DFT results

v2-sregTM run on titanium aluminide (0001) surface (R-3m, rhombohedral), 9.1 Å film finished: electron work function = 4.42 eV
r2SCAN meta-GGA run on IrSiTe (P21/c, monoclinic) finished: V/N = 19.5 Å^3/atom